Task: estimate the HSE result for zinc replacing aluminum in monoclinic ScAl₇N₈ (Cm) (an ordered alloy, on the 2a site with 4 N neighbours at a mean 1.91 Å).
Answer: shortest Zn–N separation, defect charge 0 2.01 Å, Zn dopant offset from the lattice site at q = 0 0.14 Å, shortest Zn–N separation, defect charge -1 2.01 Å and Zn dopant offset from the lattice site at q = -1 0.04 Å